First-principles data

compound & case & functional & remark & energy released on binding a free Cl atom, with the defect in charge state 0 both before and after [eV] & binding energy relative to an isolated Cl atom with the Fermi level at the Si valence band maximum (positive = bound) [eV] & binding energy relative to an isolated Cl atom with the Fermi level at Si midgap (positive = bound) [eV] & binding energy relative to an isolated Cl atom with the Fermi level at the Si conduction band minimum (positive = bound) [eV] \\
\hline
Si dangling bond (backed by two N and one O) with added Cl near the interface of Si4O5N2 on Si(001) & 1.9 Å into the amorphous Si4O5N2 from interface 1 & HISS & one site in one model; the site was built around H, so may be tight; a lower structure may be missing; not checked against measurements & 4.41 & 3.12 & 3.82 & 4.41 \\